DFT results

Pb2Sb2Te4S [P-3m1], temperature: 600, bands: hse06, carriers: electrons, doping: 19 / strained cells' levels (r2SCAN, without spin-orbit coupling) / electrons' deformation potential: 3.6 eV
FeCo2B(001) slab [Pnma] / r2SCAN meta-GGA / surface energy: 2.66 J/m²
GaAl4Sb5 [Imm2] / derived from AMSET without the carriers' screening of phonons (r2SCAN's bands fitted to HSE06's, with spin-orbit coupling), and from the phonons' Boltzmann equation (r2SCAN+rVV10) / peak figure of merit with holes at 900 K for the lattice scaled from 300 K: 0.33
HfTaN [P4/nmm] / r2SCAN, for the best-conducting or the mean polarisation (remark: above a zero of ε1 at 2.68 eV that is too damped to count) / energy of the lowest plasmon for the best-conducting or the mean polarisation: 15.83 eV
CuAl2-type Zr2Ni, spin-orbit: if heavy / anisotropic Eliashberg theory in r2SCAN / superconducting temperature by anisotropic Eliashberg theory in r2SCAN, with any correction for spin-orbit coupling: 5.2 K
GaAlSb2 [R3m] / HSE06 hybrid DFT / calculated least direct gap: 1.00 eV / density: 4.85 g/cm³ / energy above competing phases: 3 meV/atom
Ho2Pt2O7 [Fd-3m], element: Ho / r2SCAN, harmonic / lowest optical phonon at Γ (negative if imaginary) by r2SCAN: 79 cm⁻¹ / highest phonon at Γ without the LO shift by r2SCAN: 696 cm⁻¹ / lowest phonon among the waves that double the cell (negative if imaginary) by r2SCAN: 70 cm⁻¹ / most imaginary phonon (negative, or 0 if there is none) by r2SCAN: 0 cm⁻¹ / top of the phonon spectrum by r2SCAN: 707 cm⁻¹ / mean phonon frequency by r2SCAN: 373 cm⁻¹
MnTaO4 [P-1] / Boltzmann equation in r2SCAN / share of the lattice thermal conductivity that is tunnelling between modes at 300 K by the Boltzmann equation in r2SCAN: 4.47 % / mean width of the phonons, as a share of their frequency, at 300 K by the Boltzmann equation in r2SCAN: 1.63 %
CaPb3Se4 [Cmmm] / r2SCAN+rVV10 / energy of formation: -1.07 eV per atom
chalcopyrite magnesium silicon arsenide [I-42d] / r2SCANh / static permittivity: 10.3
Sr2MnGaO5 [Ima2] / r2SCAN meta-GGA / shear modulus: 63 GPa / Young's modulus: 161 GPa
La2Zr2O5S2 [I4/mmm] / a fit to the RPA's screening (on r2SCAN's bands) / inverse range of the screening: 1.33 Å⁻¹
VFe6Ge [P4/mmm] / r2SCAN meta-GGA / largest atomic moment: 2.79 μB / magnetisation: 1.54 T / size of the spin polarisation at Fermi level: 54 %
Cs2TiI6 [Fm-3m], temperature: 600, doping: 21 / scattering in proportion to the density of states in r2SCAN with spin-orbit coupling / Seebeck coefficient with 10²¹ electrons per cm³ at 600 K, with scattering in proportion to the density of states: -128 μV/K / Seebeck coefficient with 10²¹ holes per cm³ at 600 K, with scattering in proportion to the density of states: 79 μV/K
Cu2Ga2Te3Se [C2] / r2SCAN meta-GGA / lattice thermal conductivity along a at 300 K by the Boltzmann equation in r2SCAN: 9.31 W/(m K) / lattice thermal conductivity along b at 300 K by the Boltzmann equation in r2SCAN: 8.70 W/(m K) / lattice thermal conductivity along c at 300 K by the Boltzmann equation in r2SCAN: 8.80 W/(m K) / free path beyond which half of the heat is carried at 300 K by the Boltzmann equation in r2SCAN: 130.8 nm / mean lattice thermal conductivity with one isotope of each element at 300 K by the Boltzmann equation in r2SCAN: 9.10 W/(m K) / share of the heat-carrying phonons' scattering that is by four-phonon collisions at 300 K by the Boltzmann equation in r2SCAN: 13.3 %
CdSnAsP [I2_12_12_1] / Meep, on r2SCAN with the gap of HSE06 / wire grid's extinction ratio at 193 nm: 18.8 dB / wire grid's transmittance at 193 nm: 32 %
Sc3CrO6 [R-3] / Boltzmann equation in r2SCAN (remark: without scattering by spins) / ratio of the best direction's lattice thermal conductivity to the worst's at 300 K by the Boltzmann equation in r2SCAN: 1.13 / lattice thermal conductivity in its worst direction at 300 K by the Boltzmann equation in r2SCAN: 17.35 W/(m K) / mean lattice thermal conductivity in r2SCAN at 300 K: 18.8 W/(m K)
Mo2BeB [Amm2] / anisotropic Eliashberg theory in r2SCAN / superconducting temperature by anisotropic Eliashberg theory in r2SCAN: 1.4 K
LaNi2GeAs [I4mm] / r2SCAN meta-GGA / energy of formation: -0.82 eV per atom
Sb2Te2S(0001) slab [R-3m] / r2SCAN+rVV10 / surface energy: 0.16 J/m²
Ag2GaBSe4 [I-4] / perturbation theory (r2SCAN) / electronic permittivity, as AMSET was given it: 8.0
NaGe3SbTe5 [Cm] / HSE06 hybrid DFT / calculated band gap: 0.86 eV
Ba2In2Se5 [Pbca] / r2SCAN meta-GGA / energy of formation: -1.52 eV per atom
Cu2InAlSe3S [P1] / ensemble Monte Carlo (on r2SCAN's valleys corrected by HSE06) / fall of the electrons' velocity between the field of its maximum and twice that field: 25 % / maximum drift velocity of electrons: 1.73 10⁷ cm/s / field at which electrons reach 90% of their maximum velocity: 17 kV/cm / electron mobility along the field by Monte Carlo: 1200 cm²/(V s) / field at the electrons' peak velocity: 24 kV/cm / mean energy of electrons at 100 kV/cm: 0.677 eV